First-principles data

Q: What does HSE06@PBE give for a (11-20)-oriented surface of AlBNP [No. 156] (9.5 Å thick)?
A: The ionization potential is 5.5 eV.

Q: What does PBE+D3 give for a (11-20)-oriented surface of wurtzite AlSb (4.4 Å thick)?
A: The electron affinity is 3.8 eV.
As measured, AlSb (F-43m) has an electron affinity of 3.64 eV.

Q: What does DFT (LDA) give for a sheet of 1T-SnSe2 [P-3m1] (1 layer)?
A: The electron affinity is 5.5 eV.
In experiments on SnSe2 (P-3m1), the electron affinity is 5.18 eV (n-type).

Q: What does PBE+D4 give for a (11-20)-oriented surface of CuPt-ordered InP0.5As0.5 [No. 160] (6.3 Å thick)?
A: The calculated band gap is 0.5 eV.

Q: What does rigid-ion Morse (force field) give for a (11-20)-oriented surface of calcium zinc oxide (CaZnO2) [No. 166] (8.0 Å thick)?
A: The surface energy is 1.3 J/m².

Q: What does SevenNet-l3i5 (machine-learned potential) give for V2Mn intermetallic [No. 164]?
A: The shear modulus (Hill average) is 61.71 GPa, the Young's modulus (Hill average) is 165.7 GPa, the elastic constant C11 is 300.6 GPa, the elastic constant C12 is 161.7 GPa, the elastic constant C13 is 95.28 GPa and the elastic constant C33 is 282.1 GPa.

Q: What does rSCAN give for a (110)-oriented surface of Si-III (4.7-Å-thick slab passivated with hydrogen)?
A: The ionization potential is 5.3 eV.

Q: What does DFT (r2SCAN) give for a (11-20)-oriented surface of InGa2PAs2 [No. 156] (8.1 Å thick)?
A: The ionization potential is 5.3 eV.